Task: estimate the BEEF-vdW result for Al3VO4Cl4 (Fmm2).
Answer: atomic volume 16.3 Å^3/atom

Q: What does r2SCAN give for tetragonal Sr3Ga2S6 (I4/mmm, #139)?
A: The atomic volume is 23.9 Å^3/atom.